Computed values

1. Sc$_{5}$Mg$_{2}$RhPt$_{2}$ (space group P4/mbm): r2SCAN plasma frequency 2.50 eV, rms Fermi velocity 2.78 ×10⁵ m/s, resistivity times mean free path 24.1 ×10⁻¹⁶ Ω m², lowest plasma frequency 2.12 eV, highest plasma frequency 3.12 eV, resistivity times mean free path along best axis 18.2 ×10⁻¹⁶ Ω m²
2. Pd$_{3}$Zn$_{4}$ (space group R$\bar{3}$m): r2SCAN resistivity times mean free path along worst axis 10.1 ×10⁻¹⁶ Ω m²
3. Na2Sm2Ti3O10 (space group I4/mmm): HSE06 (remark: 4f levels left out) calculated least direct gap 4.01 eV
4. CsKPaBr$_{6}$ (space group P$\bar{3}$1c): r²SCAN+rVV10 shifted to the HSE06 gap refractive index at long wavelengths 1.63, electronic permittivity 2.65, refractive index at 589 nm 1.65, birefringence at long wavelengths 0.007, birefringence at 589 nm 0.007, Abbe number 40